{"formula": "SrCuSeF", "sg": "P4/nmm", "xc": "r²SCAN+rVV10", "density [g/cm³]": 5.80, "energy above competing phases [meV/atom]": -23, "cohesive energy [eV/atom]": 4.70}
{"formula": "RuSc2B6", "sg": "No. 191", "xc": "DFT-PBE", "density [g/cm³]": 5.07, "energy above competing phases [meV/atom]": 117, "cohesive energy [eV/atom]": 6.47, "states at Fermi level [per eV per atom]": 0.43}
{"formula": "TiSe2S", "sg": "P21/m", "xc": "r²SCAN+rVV10", "density [g/cm³]": 4.80, "energy above competing phases [meV/atom]": 36, "cohesive energy [eV/atom]": 4.37}
{"formula": "MgNi2In3Sn2", "sg": "Amm2", "case": "no spin", "xc": "DFT-r2SCAN", "density [g/cm³]": 7.34, "cohesive energy [eV/atom]": 3.23, "states at Fermi level [per eV per atom]": 0.353}
{"formula": "NaLaO2", "sg": "C2/c", "xc": "DFT-r2SCAN", "density [g/cm³]": 4.91, "energy above competing phases [meV/atom]": 26, "cohesive energy [eV/atom]": 5.54}
{"formula": "CoCrGe", "sg": "No. 189", "xc": "DFT-PBE", "density [g/cm³]": 7.80, "cohesive energy [eV/atom]": 4.37, "states at Fermi level [per eV per atom]": 0.86}
{"formula": "YbCrTeO6", "sg": "P21212", "xc": "r²SCAN+U", "density [g/cm³]": 6.97, "energy above competing phases [meV/atom]": 13}
{"formula": "Ru2AgCsO6", "sg": "No. 162", "xc": "r²SCAN+rVV10", "density [g/cm³]": 5.35, "cohesive energy [eV/atom]": 4.48}
{"formula": "Li7Si2O10As", "sg": "No. 31", "xc": "DFT-r2SCAN", "density [g/cm³]": 2.83, "energy above competing phases [meV/atom]": 6, "cohesive energy [eV/atom]": 5.05}
{"formula": "PdTlCl3", "sg": "No. 63", "xc": "r²SCAN+rVV10", "density [g/cm³]": 5.91, "energy above competing phases [meV/atom]": 41, "cohesive energy [eV/atom]": 3.05}
{"formula": "TlLi5S4", "sg": "No. 164", "xc": "r²SCAN+rVV10", "density [g/cm³]": 3.32, "energy above competing phases [meV/atom]": 37, "cohesive energy [eV/atom]": 3.45}
{"formula": "NaTl3W2O8", "sg": "P-3m1", "xc": "DFT-r2SCAN", "density [g/cm³]": 7.48, "energy above competing phases [meV/atom]": 1, "cohesive energy [eV/atom]": 5.19}
{"formula": "Fe2KF7", "sg": "No. 139", "xc": "r²SCAN+U", "density [g/cm³]": 3.91, "energy above competing phases [meV/atom]": 88}
{"formula": "SBrF8As", "sg": "No. 4", "xc": "r²SCAN+D4", "density [g/cm³]": 3.14, "energy above competing phases [meV/atom]": 31}
{"formula": "RuCrSr2O6", "sg": "No. 148", "xc": "DFT-r2SCAN", "density [g/cm³]": 6.02, "energy above competing phases [meV/atom]": -48, "cohesive energy [eV/atom]": 5.47}
{"formula": "BiLi5S4", "sg": "No. 39", "xc": "r²SCAN+rVV10", "density [g/cm³]": 3.37, "energy above competing phases [meV/atom]": 31, "cohesive energy [eV/atom]": 3.52}